At the r²SCAN level, Co12Pt17 (I-43m) shows a minimum swap energy ΔE_swap over pairs of unlike atoms of 0.15 eV. According to HSE, alpha-LaB3O6 has a computed band gap of 7.40 eV.